According to TASK on r²SCAN geometries, the 4H polytype of SiC (P6₃mc) with vanadium substituted for 2.78% of its carbon atoms (1.3×10²¹ dopants per cm³) (periodic dopant array (neutral), hexagonal site, first shell 4 Si, lattice not relaxed for doping (undoped r2SCAN), Cs point group at the site, without SOC) (remark: not checked against measurements; another form is close in energy, and other methods may prefer it) has a calculated mean energy of the lowest minority-spin impurity band in the gap above the valence band edge of 0.68 eV, a calculated bottom of the lowest in-gap impurity band (minority spin) above the VBM of 0.61 eV, a calculated upper band edge of the lowest minority-channel dopant band within the bandgap, referenced to the VBM of 0.73 eV, a lowest in-gap impurity-band occupancy (minority spin) of 100 %, a vanadium share of the lowest minority-spin impurity-derived band in the band gap of 43 % and a contribution of the neighbors of V to the lowest minority-spin impurity band in the gap of 24 %.
At the PBEsol level, the band of the bend of GeH bonded to three Si (2 modes per cell) at the reacting site after the step Si-H* + Hf(NEtMe)4 → Si-Hf(NEtMe)3* + HNEtMe on hydrogen-terminated Si0.5Ge0.5(100) (2×1 reconstruction, one hydrogen atom at each end of every dimer) (lateral cell size 1.2 nm²) (remark: one random arrangement of the alloy; the product may have lower forms) shows an intensity-weighted band center in the harmonic approximation of 553 cm^-1.